SiO₂(101) (α-cristobalite, 4.9 single silanols/nm²), band of the Si-O stretch of OH bonded to Si and Y (one mode per cell) at the reacting site before the step Y-O-H* + HfCl4 → Y-O-HfCl3* + HCl (earlier: YCp3 binds at O-H and loses Cp as CpH, then H2O replaces the grafted group's Cp with OH, releasing CpH (twice)), A_cell = 1.6 nm²
functional: rev-vdW-DF2
remark: one OH had gained or lost an atom beforehand, which the equation doesn't show
d_avg of the bonds involved in the stretching mode: 1.668 Å